compound; space group; system; functional; density of states within about 0.4 eV of the Fermi level [states/eV per atom]
Si₄CGe₃; Amm2; As_Ge center (site 2 of 2), sublattice concentration 1/12; AM05; 0.130